DFT results

| Crystal | Symmetry | Case | Functional | Remark | Mean electron mass [electron masses] | lab value |
|---|---|---|---|---|---|---|
| barium indium tantalate | P4/mmm | - | GGA-PBE | - | 0.45 | - |
| In4SeS3 | P1 | (001) in-plane biaxial strain of +1.5%, no out-of-plane cell relaxation | PBE+D3(BJ) | - | 0.26 | - |
| Li2GeMoO6 | R-3 | pressure: 2 GPa | r²SCAN | doubtful | 1.62 | - |
| HfSnO4 | Cmmm | biaxially strained by +0.8% in the (100) plane | LDA | - | 0.35 | - |
| ScFeCl6 | - | free-standing 2D crystal, in-plane ε_xx = ε_yy = -1% | GGA-PBEsol | doubtful | 2.89 | - |
| Ga2B3N3As2 | Cm | - | GLLB-SC | - | 0.41 | - |
| half-Heusler ScNiBi | F-43m | - | r²SCAN | doubtful: the gap is so narrow that the bands may be inverted | 0.77 | - |
| SnGeO3 | C2/m | (001) in-plane biaxial strain of +1.5%, no out-of-plane cell relaxation | r2SCAN+rVV10 | - | 0.36 | - |
| Sn2GeSiO8 | Pm | biaxially strained by -0.75% in the (001) plane | revTPSS | - | 0.24 | - |
| 8H-carborundum | P6_3mc | (0001) in-plane biaxial strain of +1.5%, no out-of-plane cell relaxation | PBE+D3(BJ) | - | 0.38 | unstrained SiC (alpha, wurtzite, P63mc): electron mass 0.6 m_e (300 K) |
| In2GaAlO6 | Cm | shear strain of +6.75% between the [001] and [010] directions | GGA-PBEsol | - | 0.23 | - |
| Ba2TiSnO6 | Amm2 | uniaxially strained by -1% along [001] | GGA-PBE | - | 0.41 | - |
| SnPSe3 | P2_1/c | uniaxially strained by -3% along [100] | LDA | doubtful: the k-points may have missed a band edge, or a crossing of bands | 0.46 | - |
| Ga5AlSb6 | Pm | - | LDA | doubtful: the gap is so narrow that the bands may be inverted | 0.02 | - |
| Zn5S3Se2 | R3m | at 1 GPa | GGA-PBEsol | - | 0.14 | - |
| BaPbHf2O6 | P4/mmm | - | r2SCAN+rVV10 | - | 0.80 | - |
| ZrHfO4 | C2 | - | GGA-PBE | - | 0.71 | - |
| Al3PAs2 | Imm2 | - | r²SCAN | doubtful | 0.32 | - |
| Pb2TiZrO6 | P4/mmm | - | GGA-PBE | - | 0.80 | - |
| TiGe3O8 | C2/m | (010) in-plane biaxial strain of +2%, no out-of-plane cell relaxation | r2SCAN+rVV10 | - | 1.26 | - |
| GeBi2Te4 | - | free-standing 2D crystal, uniaxially strained in-plane by +1.6%, normal to a shortest lattice vector | PW91 | - | 0.12 | - |
| CuPt-ordered InGaP2 | R3m | (0001) in-plane biaxial strain of +3%, no out-of-plane cell relaxation | GLLB-SC | - | 0.10 | InGaP2 (partially ordered, R3m): electron mass 0.08 m_e (film, from linear shift of interface free-electron to acceptor line in GaAs/InGaP2 heterostructure, magneto-photoluminescence) |
| MgZnSn2O6 | R3 | - | GGA-PBEsol | - | 0.24 | - |
| PbSnS2 | R3m | - | GGA-PBE | - | 0.40 | - |